{"formula": "Sn2Ge2SeSTe2", "sg": "Pm", "xc": "r²SCAN+rVV10", "mean separation ⟨d⟩ between germanium and its 3 closest neighbors [angstrom]": 2.638}
{"formula": "Sn2Ge2SSe3", "sg": "Pm", "case": "superlattice with 2/2 periodicity", "xc": "r²SCAN+rVV10", "mean separation ⟨d⟩ between germanium and its 3 closest neighbors [angstrom]": 2.553, "mean separation ⟨d⟩ between tin and its 3 closest neighbors [angstrom]": 2.718}